Crystal & Case & Method & Remark & Energy above the lowest structure found for this film [meV per cation] \\
\hline
vacuum-separated HfO$_{2}$ (101) slab containing 5 cation planes and constructed from the tetragonal structure (space group P42/nmc) & orientation given for a 3.6 × 3.6 × 5.2 Å bulk cell, each surface with 4 NH in place of 4 O per 45 Å² & r²SCAN+rVV10 & not checked against measurements; it may have no barrier to the lower form; only metastable & 29 \\
freestanding GaN thin film with (0001) orientation and 2 cation layers derived from the wurtzite structure (P63mc) & OH⁻/H⁺ adsorbed on the positive/negative polar surface, 3 of each per 2×2 supercell of area 35 Å² & r²SCAN+rVV10 & not checked against measurements; it may have no barrier to the lower form; only metastable & 36 \\